{"formula": "Sn2CaSrO6", "sg": "Pmn21, #31", "case": "for T = 300 K", "xc": "r2SCAN", "median free path (heat carriers) [nm]": 37, "median speed (heat carriers) [km/s]": 3.4, "median lifetime (heat carriers) [ps]": 11}
{"formula": "TaGaSrO5", "sg": "C2/c, #15", "case": "for T = 300 K", "xc": "r2SCAN", "median free path (heat carriers) [nm]": 19, "median speed (heat carriers) [km/s]": 2.8, "median lifetime (heat carriers) [ps]": 5.8}
{"formula": "NiTi2O10P2", "sg": "P21/c, #14", "case": "for T = 600 K", "xc": "r2SCAN+U", "median free path (heat carriers) [nm]": 14, "median speed (heat carriers) [km/s]": 3.7, "median lifetime (heat carriers) [ps]": 3.6}
{"formula": "LaTiAsO2", "sg": "Cmcm", "case": "at 600 K", "xc": "r2SCAN", "median free path (heat carriers) [nm]": 12, "median speed (heat carriers) [km/s]": 3.0, "median lifetime (heat carriers) [ps]": 3.7}
{"formula": "PtSi3As2", "sg": "P1, #1", "case": "for T = 600 K", "xc": "r2SCAN", "median free path (heat carriers) [nm]": 100, "median speed (heat carriers) [km/s]": 2.9, "median lifetime (heat carriers) [ps]": 31}
{"formula": "Ca5Te4Se", "sg": "Immm, #71", "case": "for T = 300 K", "xc": "r2SCAN+rVV10", "median free path (heat carriers) [nm]": 53, "median speed (heat carriers) [km/s]": 2.1, "median lifetime (heat carriers) [ps]": 24}
{"formula": "HgMg3Se4", "sg": "Pmn21, #31", "case": "for T = 300 K", "xc": "r2SCAN+rVV10", "median free path (heat carriers) [nm]": 49, "median speed (heat carriers) [km/s]": 1.6, "median lifetime (heat carriers) [ps]": 32}
{"formula": "Lu4Ca3O9", "sg": "R3, #146", "case": "for T = 600 K", "xc": "r2SCAN", "median free path (heat carriers) [nm]": 22, "median speed (heat carriers) [km/s]": 2.8, "median lifetime (heat carriers) [ps]": 5.4}
{"formula": "Bi2YO4I", "sg": "P4/mmm, #123", "case": "for T = 300 K", "xc": "r2SCAN", "median free path (heat carriers) [nm]": 19, "median speed (heat carriers) [km/s]": 2.0, "median lifetime (heat carriers) [ps]": 11}
{"formula": "AlIn4AgSe8", "sg": "P-42m, #111", "case": "for T = 300 K", "xc": "r2SCAN+rVV10", "median free path (heat carriers) [nm]": 21, "median speed (heat carriers) [km/s]": 1.4, "median lifetime (heat carriers) [ps]": 14}
{"formula": "T′-phase CuPr2O4", "case": "for T = 300 K", "xc": "r2SCAN", "median free path (heat carriers) [nm]": 14, "median speed (heat carriers) [km/s]": 3.1, "median lifetime (heat carriers) [ps]": 5.8}
{"formula": "Pr3AsS5Cl2", "sg": "Cc, #9", "case": "for T = 600 K", "xc": "r2SCAN", "median free path (heat carriers) [nm]": 12, "median speed (heat carriers) [km/s]": 2.3, "median lifetime (heat carriers) [ps]": 4.9}
{"formula": "Ba2InTiS5", "sg": "Cmc21", "case": "at 300 K", "xc": "r2SCAN+rVV10", "median free path (heat carriers) [nm]": 32, "median speed (heat carriers) [km/s]": 2.3, "median lifetime (heat carriers) [ps]": 10}
{"formula": "CuNd2RbS4", "sg": "Cmcm, #63", "case": "for T = 600 K", "xc": "r2SCAN", "median free path (heat carriers) [nm]": 16, "median speed (heat carriers) [km/s]": 2.2, "median lifetime (heat carriers) [ps]": 6.3}
{"formula": "RbDy2CuSe4", "sg": "Cmcm", "case": "at 300 K", "xc": "r2SCAN+rVV10", "median free path (heat carriers) [nm]": 32, "median speed (heat carriers) [km/s]": 1.8, "median lifetime (heat carriers) [ps]": 16}
{"formula": "sulvanite NbCu3Te4", "case": "for T = 300 K", "xc": "r2SCAN+rVV10", "median free path (heat carriers) [nm]": 84, "median speed (heat carriers) [km/s]": 1.7, "median lifetime (heat carriers) [ps]": 52}
{"formula": "ZnGeAsP", "sg": "R3m, #160", "case": "for T = 600 K", "xc": "r2SCAN", "median free path (heat carriers) [nm]": 69, "median speed (heat carriers) [km/s]": 2.5, "median lifetime (heat carriers) [ps]": 28}
{"formula": "CaSiP2", "sg": "P41212, #92", "case": "for T = 300 K", "xc": "r2SCAN", "median free path (heat carriers) [nm]": 29, "median speed (heat carriers) [km/s]": 3.1, "median lifetime (heat carriers) [ps]": 9.2}
{"formula": "bulk Janus 3R-MoSeS", "case": "for T = 300 K", "xc": "r2SCAN+rVV10", "median free path (heat carriers) [nm]": 140, "median speed (heat carriers) [km/s]": 3.2, "median lifetime (heat carriers) [ps]": 31}
{"formula": "Cs4Pa3O10", "sg": "I4/mmm", "case": "at 300 K", "xc": "r2SCAN", "median free path (heat carriers) [nm]": 13, "median speed (heat carriers) [km/s]": 2.3, "median lifetime (heat carriers) [ps]": 7.5}
{"formula": "CsSbO2", "sg": "C2/c, #15", "case": "for T = 300 K", "xc": "r2SCAN", "median free path (heat carriers) [nm]": 5.4, "median speed (heat carriers) [km/s]": 1.9, "median lifetime (heat carriers) [ps]": 4.1}
{"formula": "Sn7GeO16", "sg": "Immm", "case": "at 300 K", "xc": "r2SCAN", "median free path (heat carriers) [nm]": 75, "median speed (heat carriers) [km/s]": 3.6, "median lifetime (heat carriers) [ps]": 19}
{"formula": "double perovskite WMgCa2O6", "case": "for T = 600 K", "xc": "r2SCAN", "median free path (heat carriers) [nm]": 15, "median speed (heat carriers) [km/s]": 3.3, "median lifetime (heat carriers) [ps]": 3.8}
{"formula": "AlGaSbAs", "sg": "R3m, #160", "case": "for T = 300 K", "xc": "r2SCAN+rVV10", "median free path (heat carriers) [nm]": 170, "median speed (heat carriers) [km/s]": 2.5, "median lifetime (heat carriers) [ps]": 69}
{"formula": "InCoBa2O5", "sg": "P21, #4", "case": "for T = 300 K", "xc": "r2SCAN+U", "median free path (heat carriers) [nm]": 20, "median speed (heat carriers) [km/s]": 2.2, "median lifetime (heat carriers) [ps]": 9.1}
{"formula": "Mg2Te3O8", "sg": "C2/c, #15", "case": "for T = 600 K", "xc": "r2SCAN", "median free path (heat carriers) [nm]": 12, "median speed (heat carriers) [km/s]": 2.3, "median lifetime (heat carriers) [ps]": 4.7}
{"formula": "Ag2BeGeO4", "sg": "I-4", "case": "at 300 K", "xc": "r2SCAN", "median free path (heat carriers) [nm]": 4.0, "median speed (heat carriers) [km/s]": 1.8, "median lifetime (heat carriers) [ps]": 3.6}
{"formula": "Cs4Mn3Cl10", "sg": "I4/mmm", "case": "at 300 K", "xc": "r2SCAN+U+rVV10", "median free path (heat carriers) [nm]": 7.5, "median speed (heat carriers) [km/s]": 1.8, "median lifetime (heat carriers) [ps]": 4.2}
{"formula": "W3Gd2O12", "sg": "C2/c, #15", "case": "for T = 300 K", "xc": "r2SCAN", "median free path (heat carriers) [nm]": 21, "median speed (heat carriers) [km/s]": 2.0, "median lifetime (heat carriers) [ps]": 8.9}
{"formula": "InSbSe4", "sg": "P2/m, #10", "case": "for T = 600 K", "xc": "r2SCAN+rVV10", "median free path (heat carriers) [nm]": 12, "median speed (heat carriers) [km/s]": 2.1, "median lifetime (heat carriers) [ps]": 5.2}
{"formula": "La2O2Se", "sg": "P63/mmc, #194", "case": "for T = 600 K", "xc": "r2SCAN", "median free path (heat carriers) [nm]": 18, "median speed (heat carriers) [km/s]": 2.5, "median lifetime (heat carriers) [ps]": 6.8}
{"formula": "TaSbO5", "sg": "C2/c, #15", "case": "for T = 300 K", "xc": "r2SCAN", "median free path (heat carriers) [nm]": 13, "median speed (heat carriers) [km/s]": 4.4, "median lifetime (heat carriers) [ps]": 2.7}